DFT results

Formula & Symmetry & Theory & Result \\
\hline
CsOsF8 & P4/nmm & r²SCAN & energy above the convex hull 0.0 meV/atom; cohesive energy of the solid 3.69 eV per atom; crystallographic density D$_x$ 5.01 g/cm3; DFT+SOC formation energy -2.102 eV per atom \\
BaYSe2F & P4/mmm & r2SCAN+rVV10 & dE_g/dP -20.6 meV/GPa; calculated change in band gap per unit volumetric strain 1.27 eV; calculated direct-gap volume deformation potential a$_V$ 0.54 eV; bulk modulus (K) 61.6 GPa \\
rhombohedral Ce$_3$NaRb$_3$S$_8$ & R$\bar{3}$m & r2SCAN+rVV10 & electron effective mass for density of states calculations 39 m_0; N$_C$ (300 K) 6.1e+21 cm^-3; energy separation to the next conduction band 0.00 eV; m$_h$* 7.1 m_0; m*$_{DOS}$,h 9.5 m_0; N$_v$ at 300 K 7.4e+20 cm^-3 \\
ThCr2Si2-type As$_2$BaCo$_2$ & - & r²SCAN & number of electrons in occupied 4p states per As atom 4.1; centroid of the occupied As 4p PDOS (E$_F$ = 0) -3.89 eV \\
tetragonal ordered Zr$_{0.8}$Ti$_{0.2}$N & I4/m & r²SCAN & interband contribution to ε$_2$ at 3 eV 1.4; interband contribution to ε$_2$ at 5 eV 5.1 \\
orthorhombic DyO$_{16}$V$_4$Y$_3$ & C222 & r²SCAN & ΔH$_f$ -3.3 eV per atom \\
Co3Ni3Cu & P63/m & r²SCAN & ΔH$_f$ 0.1 eV per atom \\
tetragonal Au$_5$InSi & P4/mmm & r²SCAN & bare intraband plasma frequency ħω_p 7.61 eV; minimum unscreened ħω_p over polarizations 7.21 eV; localised surface plasmon Q factor (−ε$_1$/ε$_2$) for 633 nm light 1.1; total solar absorptance of an opaque surface 24 %; T$_{lum}$ (film thickness 10 nm) 28 %; width of the hyperbolic region 0.00 eV \\
monoclinic Am$_2$Br$_5$ & P2$_1$/m & HSE & calculated energy gap for one spin direction 4.86 eV \\
monoclinic CaNiPaS$_4$ & P2$_1$/m & r²SCAN & number of electrons in occupied 3d states per Ni atom 8.7; centroid of the occupied Ni 3d PDOS (E$_F$ = 0) -1.88 eV; number of electrons in occupied 6d states per Pa atom 2.8; number of electrons in occupied 5f states per Pa atom 1.7; centroid of the occupied Pa 5f PDOS (E$_F$ = 0) -1.83 eV; number of electrons in occupied 3p states per S atom 4.6 \\
rhombohedral Ge$_2$Rh$_3$Zn$_2$ & R$\bar{3}$m & r²SCAN & interband contribution to ε$_2$ at 3 eV 11; interband contribution to ε$_2$ at 5 eV 8.2 \\
C14H32CaN10O16 & P-1 & r2SCAN+rVV10 & distance between the nearest oxygen and hydrogen atoms 0.97 Å; distance between the nearest nitrogen and hydrogen atoms 1.02 Å; distance between the nearest carbon and hydrogen atoms 1.08 Å; distance between the nearest carbon and oxygen atoms 1.23 Å; distance between the nearest oxygen and nitrogen atoms 1.28 Å; distance between the nearest carbon and nitrogen atoms 1.32 Å \\
EuSc2Te4 & P2/m & r2SCAN+rVV10 & mean Eu Bader volume 21.4 Å^3; mean Sc Bader volume 11.9 Å^3; mean Te Bader volume 44.8 Å^3 \\
orthorhombic C$_5$H$_3$NI$_2$ & Fmm2 & r2SCAN+rVV10 shifted to the HSE06 gap & n(0) 1.96; electronic dielectric constant 3.85; n at 589 nm 2.03; long-wavelength birefringence 0.484; optical anisotropy Δn (589 nm) 0.546; Abbe's number 20 \\
triclinic CoF$_4$Fr & P$\bar{1}$ & r2SCAN+U shifted to the HSE06 gap & n(0) 1.57; electronic dielectric constant 2.45; n at 589 nm 1.59; long-wavelength birefringence 0.079; optical anisotropy Δn (589 nm) 0.089; Abbe's number 36 \\
cubic AgAlCuZr & F$\bar{4}$3m & r²SCAN & ΔH$_f$ -0.2 eV per atom \\